[r2SCAN meta-GGA] Ta₆RhPd intermetallic [Pm3̄]: absorption of a small sphere in water (400 to 700 nm) = 9.5 μm²/μm³, absorption of a small sphere in water (700 to 1350 nm) = 3.0 μm²/μm³
[r2SCAN meta-GGA] Hf₂NiIr intermetallic [P2₁/m]: colour CIELAB (L*) = 79, colour CIELAB (a*) = -1, colour CIELAB (b*) = 7, colour CIELAB (C*) = 7
[r2SCAN meta-GGA] HfAuZn intermetallic [P6̄m2]: reflectance (450 nm) = 51 %, reflectance (550 nm) = 56 %, reflectance (633 nm) = 59 %, reflectance (650 nm) = 58 %
[r2SCAN+rVV10] H₁₂I₈N₄Pd [P2₁/m]: formation energy = -0.34 eV/atom